r²SCAN+rVV10 predicts that the (111) surface of Ba2ZnSe3 (space group Pnma) has a γ_surf of 0.64 J/m^2. r2SCAN meta-GGA predicts that the Ta2Cr2C3(10-17) surface (space group R-3m) has a γ_surf of 1.76 J/m^2.